Calculated properties

bare Co(0001), F atom (in F5Mo; bonded to Mo, and to Co of the surface; F-Mo 2.04 Å, F-surface Co 2.02 Å; one of 2 alike) of reacted MoF6 (split into F5Mo (on Co) and F (on Co)), coverage 1.19 per nm² by RPBE ΔSCF on r²SCAN+rVV10 geometries (remark: not checked against measurements; other products may be lower) => F 1s XPS chemical shift referenced to F bonded to Mo in the free MoF6 molecule after addition of the adsorbate-free surface's work function -4.55 eV
In_4 adsorbed on a 2D h-BN monolayer, unreacted with the surface by r²SCAN+rVV10 (remark: this method missed its lab check) => energy of the heaped or upright form less the flat-lying form 0.48 eV